Relaxed structures from a DFT study of W on Ge's site at the 90° Shockley partial in Ge (Fd-3m)

They can include metastable forms and reference structures, such as a clean host or a free molecule. Learned potentials proposed many of the starting structures, and made any amorphous part.

The defect in the dipole's cell (Ge575W, charge -2), relaxed in r2SCAN:
576
Lattice="19.6782 -19.7375 0.0104 21.9969 19.7375 -0.0297 0 0 16.0607" pbc="T T T"
Ge 20.491 -16.86 0.014
Ge 22.773 -16.02 0.013
Ge 15.706 -13.598 0.01
Ge 22.69 -13.561 0.009
Ge 18.029 -12.756 0.012
Ge 24.969 -12.693 0.004
Ge 11.001 -10.316 0.022
Ge 18.015 -10.285 0.009
Ge 24.951 -10.249 0
Ge 20.34 -9.457 0.006
Ge 20.384 -6.993 0.006
Ge 15.735 -6.167 0.003
Ge 22.712 -6.162 0.001
Ge 29.591 -6.188 -0.006
Ge 8.614 -6.147 0.011
Ge 29.685 -3.757 -0.011
Ge 8.53 -3.67 -0.001
Ge 15.845 -3.696 0.004
Ge 22.834 -3.701 0.004
Ge 3.825 -2.878 0.019
Ge 18.221 -2.885 0.003
Ge 25.169 -2.87 -0.007
Ge 18.541 -0.433 0.01
Ge 1.121 0.411 0.027
Ge 20.881 0.41 -0.004
Ge 28.175 2.841 0.017
Ge 7.669 2.917 -0.005
Ge 21.161 2.864 0.005
Ge 14.358 3.015 0.015
Ge 30.589 3.56 0.011
Ge 23.508 3.694 0.009
Ge 37.763 3.667 -0.012
Ge 16.662 3.76 0.002
Ge 30.636 6.066 0.025
Ge 16.721 6.197 -0.002
Ge 23.615 6.157 0.004
Ge 32.982 6.913 -0.004
Ge 19.028 6.999 -0.004
Ge 25.957 6.969 0.011
Ge 19.048 9.446 -0.009
Ge 25.983 9.439 0.002
Ge 14.455 10.267 0.007
Ge 21.351 10.277 -0.01
Ge 28.317 10.257 0.012
Ge 14.419 12.703 0.02
Ge 21.312 12.734 -0.018
Ge 28.29 12.736 -0.004
Ge 23.617 13.562 -0.014
Ge 23.518 16.022 -0.02
Ge 3.488 -0.415 0.083
Ge 7.949 0.448 0.073
Ge 13.93 0.637 0.276
Ge 32.79 -0.168 0.953
Ge 11.608 0.646 1.307
Ge 11.041 2.999 1.84
Ge 12.201 -6.09 1.945
Ge 12.24 -3.583 1.877
Ge 32.839 -3.584 1.874
Ge 35.005 -0.593 1.87
Ge 8.717 7.08 1.932
Ge 17.017 -16.863 2.009
Ge 19.316 -16.024 2.019
Ge 19.222 -13.565 2.016
Ge 26.125 -13.521 1.996
Ge 14.493 -12.808 2.021
Ge 21.527 -12.736 2.013
Ge 14.499 -10.309 2.013
Ge 21.503 -10.277 2.01
Ge 28.386 -10.232 1.972
Ge 16.839 -9.471 2.02
Ge 30.701 -9.47 1.988
Ge 9.837 -9.443 2.03
Ge 23.807 -9.438 2.009
Ge 16.882 -6.99 2.022
Ge 23.847 -6.985 2.008
Ge 30.701 -7.047 1.984
Ge 9.845 -6.932 2.015
Ge 19.229 -6.174 2.017
Ge 26.157 -6.162 1.994
Ge 32.931 -6.084 1.983
Ge 5.033 -3.688 2.032
Ge 19.345 -3.707 2.022
Ge 26.268 -3.708 2.001
Ge 35.198 -3.02 1.973
Ge 21.698 -2.879 2.011
Ge 28.588 -2.919 2
Ge 7.356 -2.827 2.043
Ge 14.688 -2.822 1.989
Ge 28.822 -0.45 2.013
Ge 21.972 -0.422 2.014
Ge 17.505 0.414 2.04
Ge 24.336 0.41 1.984
Ge 39.329 0.409 1.95
Ge 4.258 2.889 2.013
Ge 17.724 2.871 2.012
Ge 24.648 2.863 2.021
Ge 34.142 3.505 2.005
Ge 20.047 3.696 2.014
Ge 27.031 3.658 2.036
Ge 6.504 3.772 1.979
Ge 13.271 3.895 1.995
Ge 34.15 6.032 2.002
Ge 27.121 6.135 2.023
Ge 20.15 6.153 2.004
Ge 13.298 6.301 2.002
Ge 29.487 6.917 2.046
Ge 15.608 7.034 2.004
Ge 22.47 6.987 2.008
Ge 29.504 9.422 2.02
Ge 15.609 9.463 2.002
Ge 22.502 9.45 2.001
Ge 17.906 10.272 1.997
Ge 24.822 10.278 2.005
Ge 17.864 12.714 1.986
Ge 24.795 12.745 1.998
Ge 20.148 13.553 1.988
Ge 27.116 13.58 2.002
Ge 20.048 16.006 1.975
Ge 22.325 16.846 1.984
Ge 21.99 19.307 1.984
Ge 15.187 -0.39 2.086
Ge 4.664 0.436 2.088
Ge 31.657 2.807 2.129
Ge 7.079 -0.356 2.198
Ge 31.081 0.398 2.558
Ge 11.746 -0.36 3.612
Ge 11.135 -2.768 3.912
Ge 35.895 0.4 3.922
Ge 9.883 3.857 3.86
Ge 9.872 6.283 3.915
Ge 20.497 -16.853 4.028
Ge 22.778 -16.012 4.03
Ge 15.728 -13.58 4.024
Ge 22.684 -13.56 4.022
Ge 18.047 -12.75 4.026
Ge 24.973 -12.726 4.014
Ge 11.006 -10.309 4.034
Ge 18.024 -10.284 4.023
Ge 24.943 -10.281 4.011
Ge 20.346 -9.46 4.02
Ge 27.236 -9.457 3.99
Ge 13.336 -9.435 4.013
Ge 20.387 -6.998 4.02
Ge 27.247 -7.028 4.001
Ge 13.356 -6.929 3.989
Ge 29.555 -6.285 3.991
Ge 22.708 -6.166 4.016
Ge 8.684 -6.057 4.034
Ge 15.721 -6.136 4.029
Ge 29.588 -3.876 4.007
Ge 36.322 -3.779 4
Ge 15.801 -3.654 4.037
Ge 22.823 -3.708 4.017
Ge 8.671 -3.534 4.025
Ge 3.799 -2.885 4.027
Ge 18.199 -2.87 4.033
Ge 25.147 -2.885 4.008
Ge 3.461 -0.421 4.031
Ge 25.373 -0.427 4.018
Ge 38.25 -0.429 3.969
Ge 1.127 0.421 4.003
Ge 27.694 0.367 4.004
Ge 35.488 2.849 3.994
Ge 14.295 2.904 3.979
Ge 21.164 2.865 4.025
Ge 7.616 3.018 4.014
Ge 16.61 3.699 4.014
Ge 23.508 3.697 4.026
Ge 37.81 3.692 3.992
Ge 16.702 6.152 4.003
Ge 23.62 6.165 4.017
Ge 32.996 6.919 4.02
Ge 19.013 6.972 4.009
Ge 25.962 6.986 4.022
Ge 12.161 7.077 4.005
Ge 19.041 9.423 3.997
Ge 12.155 9.498 4.002
Ge 25.999 9.464 4.013
Ge 14.45 10.306 3.981
Ge 21.342 10.264 4.006
Ge 28.339 10.297 4.018
Ge 21.307 12.723 3.994
Ge 14.411 12.753 3.959
Ge 28.336 12.794 4.006
Ge 16.715 13.521 3.997
Ge 23.608 13.553 4
Ge 23.504 16.012 3.99
Ge 18.893 16.844 3.98
Ge 31.814 -2.95 4.075
Ge 18.509 -0.416 4.095
Ge 14.044 0.441 4.067
Ge 20.879 0.41 4.055
Ge 28.162 2.811 4.068
Ge 30.634 6.097 4.1
Ge 30.597 3.599 4.178
Ge 8.044 0.628 4.302
Ge 31.207 -0.652 4.798
Ge 10.357 0.639 5.341
Ge 28.915 -0.641 5.847
Ge 10.918 2.982 5.867
Ge 17.012 -16.863 6.042
Ge 19.314 -16.03 6.041
Ge 19.22 -13.569 6.038
Ge 26.118 -13.511 6.037
Ge 14.551 -12.746 6.035
Ge 21.525 -12.744 6.034
Ge 14.528 -10.267 6.02
Ge 21.494 -10.286 6.031
Ge 28.387 -10.256 5.993
Ge 16.862 -9.451 6.03
Ge 23.798 -9.458 6.021
Ge 30.687 -9.456 6.02
Ge 9.838 -9.446 6.044
Ge 16.899 -6.981 6.026
Ge 23.826 -7.01 6.025
Ge 30.685 -7.034 6.019
Ge 9.846 -6.94 6.038
Ge 32.986 -6.259 6.023
Ge 19.243 -6.169 6.028
Ge 26.131 -6.204 6.013
Ge 12.197 -6.095 6.014
Ge 26.196 -3.768 6.025
Ge 32.957 -3.837 6.032
Ge 5.012 -3.706 6.027
Ge 19.36 -3.708 6.03
Ge 12.228 -3.591 5.988
Ge 28.499 -3.028 6.005
Ge 21.711 -2.877 6.03
Ge 35.183 -2.93 5.995
Ge 7.315 -2.822 6.021
Ge 34.933 -0.456 5.963
Ge 24.34 0.418 6.047
Ge 39.387 0.416 5.977
Ge 4.256 2.898 6.03
Ge 17.708 2.865 6.029
Ge 24.638 2.873 6.041
Ge 13.23 3.741 5.994
Ge 20.039 3.687 6.03
Ge 34.317 3.668 6.046
Ge 6.51 3.791 6.042
Ge 20.145 6.148 6.019
Ge 34.227 6.143 6.028
Ge 13.265 6.189 5.996
Ge 27.108 6.155 6.038
Ge 8.728 7.048 5.951
Ge 15.572 6.995 5.994
Ge 22.468 6.979 6.024
Ge 15.589 9.439 5.979
Ge 22.499 9.442 6.014
Ge 29.492 9.462 6.038
Ge 17.897 10.239 5.999
Ge 24.819 10.268 6.02
Ge 17.871 12.68 5.986
Ge 24.786 12.735 6.009
Ge 20.149 13.55 5.997
Ge 27.104 13.565 6.011
Ge 20.061 16.008 5.986
Ge 22.341 16.848 6
Ge 22.056 19.318 6
Ge 14.644 -2.82 6.071
Ge 6.791 -0.384 6.13
Ge 22.005 -0.424 6.052
Ge 4.48 0.429 6.073
Ge 17.34 0.42 6.109
Ge 27.009 3.682 6.05
Ge 29.458 6.978 6.067
Ge 14.908 -0.352 6.208
Ge 31.992 2.809 6.151
Ge 32.662 0.399 6.398
Ge 10.226 -0.392 7.621
Ge 10.854 -2.804 7.917
Ge 27.957 0.347 7.946
Ge 9.884 3.84 7.91
Ge 22.772 -16.022 8.049
Ge 22.688 -13.563 8.043
Ge 18.046 -12.744 8.049
Ge 24.968 -12.695 8.038
Ge 18.022 -10.275 8.045
Ge 24.949 -10.252 8.032
Ge 13.346 -9.46 8.031
Ge 20.345 -9.453 8.041
Ge 27.251 -9.432 8.003
Ge 13.383 -6.97 8.006
Ge 20.386 -6.989 8.042
Ge 27.279 -6.992 8.02
Ge 15.74 -6.163 8.037
Ge 22.712 -6.163 8.037
Ge 29.589 -6.197 8.032
Ge 8.613 -6.145 8.043
Ge 29.63 -3.754 8.044
Ge 36.348 -3.809 7.969
Ge 8.529 -3.668 8.029
Ge 15.848 -3.692 8.038
Ge 22.829 -3.7 8.045
Ge 18.224 -2.882 8.04
Ge 25.164 -2.876 8.039
Ge 25.54 -0.428 8.003
Ge 38.337 -0.443 7.998
Ge 36.029 0.362 7.972
Ge 28.211 2.818 8.021
Ge 7.666 2.917 8.025
Ge 21.161 2.863 8.042
Ge 14.355 3.014 8.043
Ge 37.815 3.693 8.04
Ge 16.657 3.764 8.025
Ge 16.716 6.202 8.012
Ge 23.612 6.156 8.038
Ge 9.862 6.262 7.96
Ge 32.998 6.931 8.036
Ge 12.16 7.038 7.999
Ge 19.026 6.997 8.022
Ge 25.953 6.97 8.049
Ge 19.046 9.443 8.014
Ge 25.981 9.441 8.033
Ge 12.158 9.46 8.001
Ge 14.471 10.22 8.001
Ge 21.348 10.277 8.018
Ge 28.311 10.27 8.046
Ge 14.458 12.639 7.996
Ge 21.311 12.735 8.011
Ge 28.286 12.745 8.027
Ge 16.733 13.492 7.985
Ge 23.615 13.564 8.018
Ge 23.517 16.024 8.015
Ge 18.911 16.827 7.993
Ge 20.488 -16.86 8.057
Ge 15.727 -13.575 8.053
Ge 11.007 -10.301 8.055
Ge 31.947 -3.009 8.089
Ge 3.823 -2.878 8.053
Ge 3.483 -0.415 8.128
Ge 18.554 -0.43 8.056
Ge 1.113 0.41 8.091
Ge 7.945 0.448 8.103
Ge 20.901 0.407 8.055
Ge 35.513 2.807 8.059
Ge 30.626 3.593 8.087
Ge 23.506 3.692 8.051
Ge 30.645 6.094 8.05
Ge 13.928 0.635 8.306
Ge 32.524 -0.671 8.61
Ge 11.605 0.644 9.335
Ge 34.767 -0.663 9.791
Ge 12.24 -3.581 9.908
Ge 11.039 2.997 9.869
Ge 26.12 -13.528 10.029
Ge 21.524 -12.739 10.049
Ge 14.5 -10.309 10.048
Ge 21.503 -10.279 10.045
Ge 28.377 -10.251 10.007
Ge 30.687 -9.495 10.022
Ge 23.808 -9.438 10.043
Ge 30.689 -7.076 10.027
Ge 23.85 -6.985 10.043
Ge 9.846 -6.931 10.046
Ge 33.006 -6.379 10.036
Ge 26.161 -6.162 10.032
Ge 12.201 -6.087 9.977
Ge 33.029 -3.988 10.017
Ge 26.273 -3.708 10.047
Ge 35.251 -3.053 9.992
Ge 14.687 -2.82 10.021
Ge 4.257 2.884 10.049
Ge 17.719 2.882 10.042
Ge 24.674 2.856 10.045
Ge 20.044 3.699 10.047
Ge 6.502 3.767 10.012
Ge 13.269 3.893 10.024
Ge 34.152 6.035 10.041
Ge 27.132 6.119 10.044
Ge 20.145 6.157 10.035
Ge 13.297 6.297 10.03
Ge 15.61 7.021 10.027
Ge 22.466 6.989 10.04
Ge 8.712 7.065 9.964
Ge 15.615 9.443 10.021
Ge 29.504 9.428 10.045
Ge 22.497 9.451 10.031
Ge 17.907 10.264 10.02
Ge 24.819 10.278 10.036
Ge 17.866 12.704 10.013
Ge 24.792 12.745 10.029
Ge 20.148 13.549 10.019
Ge 27.113 13.581 10.036
Ge 20.046 16 10.015
Ge 22.322 16.843 10.023
Ge 17.011 -16.878 10.078
Ge 19.31 -16.031 10.066
Ge 19.219 -13.571 10.057
Ge 14.493 -12.808 10.059
Ge 16.839 -9.471 10.055
Ge 9.838 -9.441 10.063
Ge 16.884 -6.989 10.057
Ge 19.231 -6.172 10.053
Ge 5.031 -3.689 10.065
Ge 19.349 -3.703 10.059
Ge 21.704 -2.874 10.053
Ge 28.594 -2.906 10.07
Ge 7.355 -2.829 10.075
Ge 15.186 -0.388 10.117
Ge 22.035 -0.423 10.062
Ge 28.852 -0.449 10.082
Ge 4.669 0.433 10.125
Ge 17.502 0.422 10.073
Ge 24.435 0.396 10.054
Ge 39.294 0.388 10.071
Ge 34.158 3.508 10.06
Ge 27.062 3.635 10.064
Ge 29.489 6.926 10.077
Ge 21.97 19.302 10.057
Ge 7.083 -0.357 10.23
Ge 31.695 2.783 10.168
Ge 31.175 0.35 10.3
Ge 11.745 -0.36 11.641
Ge 11.134 -2.769 11.942
Ge 9.883 3.85 11.89
Ge 9.87 6.272 11.947
Ge 24.977 -12.72 12.047
Ge 24.952 -10.271 12.044
Ge 13.331 -9.44 12.046
Ge 27.247 -9.442 12.023
Ge 27.274 -7.005 12.035
Ge 13.355 -6.933 12.02
Ge 29.583 -6.235 12.033
Ge 36.329 -3.807 12.048
Ge 31.995 -3.104 12.01
Ge 38.052 -0.469 12.023
Ge 35.546 0.24 12.034
Ge 1.137 0.418 12.046
Ge 14.293 2.906 12.01
Ge 7.617 3.012 12.045
Ge 37.736 3.635 12.037
Ge 16.607 3.708 12.047
Ge 23.522 3.693 12.048
Ge 16.697 6.162 12.042
Ge 23.624 6.162 12.042
Ge 19.009 6.977 12.041
Ge 25.97 6.977 12.045
Ge 12.158 7.063 12.035
Ge 19.035 9.428 12.032
Ge 12.153 9.479 12.036
Ge 26.001 9.457 12.038
Ge 14.472 10.217 12.038
Ge 21.338 10.264 12.038
Ge 28.341 10.292 12.048
Ge 21.302 12.721 12.03
Ge 28.337 12.789 12.037
Ge 16.719 13.496 12.027
Ge 23.605 13.549 12.034
Ge 23.499 16.006 12.027
Ge 18.885 16.833 12.02
Ge 20.5 -16.856 12.067
Ge 22.781 -16.011 12.065
Ge 15.694 -13.625 12.064
Ge 22.688 -13.557 12.055
Ge 18.019 -12.774 12.061
Ge 11.005 -10.316 12.065
Ge 18.014 -10.302 12.056
Ge 20.339 -9.468 12.052
Ge 20.39 -7.003 12.052
Ge 22.714 -6.163 12.05
Ge 8.683 -6.059 12.065
Ge 15.718 -6.137 12.061
Ge 29.661 -3.805 12.065
Ge 15.8 -3.654 12.068
Ge 22.839 -3.704 12.051
Ge 8.671 -3.537 12.056
Ge 3.795 -2.89 12.061
Ge 18.197 -2.866 12.064
Ge 25.168 -2.869 12.053
Ge 3.467 -0.426 12.068
Ge 18.516 -0.412 12.121
Ge 25.538 -0.427 12.092
Ge 14.04 0.443 12.095
Ge 20.892 0.41 12.078
Ge 35.402 2.743 12.071
Ge 28.209 2.806 12.093
Ge 21.173 2.867 12.051
Ge 30.642 6.068 12.102
Ge 32.988 6.913 12.057
Ge 14.455 12.628 12.05
Ge 27.93 0.34 12.203
Ge 30.614 3.574 12.243
Ge 8.05 0.624 12.333
Ge 31.85 -0.704 12.412
Ge 10.361 0.638 13.375
Ge 10.92 2.981 13.9
Ge 14.506 -10.306 14.049
Ge 28.382 -10.265 14.023
Ge 30.678 -9.471 14.048
Ge 26.161 -6.16 14.043
Ge 12.194 -6.097 14.043
Ge 26.275 -3.712 14.047
Ge 12.226 -3.593 14.018
Ge 35.172 -2.963 14.027
Ge 39.328 0.389 13.966
Ge 13.232 3.74 14.027
Ge 13.266 6.186 14.031
Ge 20.145 6.153 14.049
Ge 8.726 7.042 13.981
Ge 22.499 9.441 14.044
Ge 17.895 10.242 14.041
Ge 24.821 10.262 14.047
Ge 17.863 12.683 14.033
Ge 24.788 12.729 14.039
Ge 20.144 13.546 14.034
Ge 27.106 13.559 14.042
Ge 20.05 16.002 14.026
Ge 22.33 16.845 14.033
Ge 22.022 19.312 14.013
Ge 16.988 -16.885 14.065
Ge 19.294 -16.04 14.069
Ge 19.213 -13.577 14.067
Ge 26.117 -13.514 14.067
Ge 14.493 -12.8 14.064
Ge 21.521 -12.743 14.064
Ge 21.5 -10.282 14.061
Ge 9.836 -9.453 14.073
Ge 16.842 -9.472 14.059
Ge 23.807 -9.443 14.051
Ge 30.677 -7.056 14.051
Ge 16.891 -6.996 14.055
Ge 23.851 -6.989 14.054
Ge 9.845 -6.946 14.068
Ge 32.978 -6.317 14.057
Ge 19.236 -6.177 14.055
Ge 32.969 -3.925 14.081
Ge 5.014 -3.712 14.058
Ge 19.359 -3.712 14.056
Ge 21.71 -2.877 14.056
Ge 28.581 -2.908 14.063
Ge 7.317 -2.825 14.051
Ge 14.641 -2.82 14.1
Ge 34.381 -0.6 14.114
Ge 29.331 -0.543 14.124
Ge 22.021 -0.425 14.07
Ge 4.495 0.428 14.099
Ge 17.332 0.424 14.13
Ge 24.364 0.413 14.057
Ge 4.262 2.896 14.06
Ge 17.709 2.869 14.058
Ge 24.651 2.87 14.064
Ge 34.117 3.528 14.076
Ge 20.042 3.691 14.054
Ge 27.021 3.678 14.067
Ge 6.512 3.789 14.073
Ge 34.166 6.04 14.057
Ge 27.114 6.148 14.062
Ge 15.573 6.989 14.052
Ge 22.47 6.978 14.05
Ge 29.471 6.953 14.084
Ge 15.59 9.43 14.06
Ge 29.496 9.441 14.064
Ge 6.801 -0.387 14.161
Ge 14.903 -0.351 14.235
Ge 31.801 2.42 14.172
W 31.853 -0.046 14.755
Ge 10.23 -0.392 15.654
Ge 31.825 -2.575 15.795
Ge 10.855 -2.806 15.948
Ge 35.923 0.325 15.874
Ge 9.887 3.842 15.942
Ge 27.251 -9.425 16.029
Ge 13.38 -6.978 16.033
Ge 27.285 -6.984 16.044
Ge 36.318 -3.806 16.015
Ge 38.268 -0.454 15.974
Ge 25.508 -0.421 16.042
Ge 27.906 0.381 15.987
Ge 35.447 2.768 16.04
Ge 9.864 6.265 15.992
Ge 12.162 7.041 16.032
Ge 12.158 9.463 16.033
Ge 16.714 13.502 16.032
Ge 18.886 16.824 16.027
Ge 13.337 -9.469 16.057
